Computed values

| compound | case | method | remark | ¹¹⁵In nuclear quadrupole coupling constant (C_Q) [MHz] | quadrupolar asymmetry parameter η$_Q$ |
|---|---|---|---|---|---|
| indium gallium oxide (amorphous, 2 In per 1 Ga) | In atom (with a share of the trapped electrons; neighbours O at 2.11, 2.12 and 2.15 Å; nearest metal In at 2.75 Å; 1.8 Å from the defect) at an O vacancy (charge 0; the missing O was bonded to 4 In; nearest metals In at 1.8 Å, In at 2.1 Å, In at 2.3 Å, In at 2.7 Å and Ga at 3.7 Å) | LAK on r2SCAN geometries | such values missed their lab check, which had only other elements; a learned potential made the glass | 218 | 0.42 |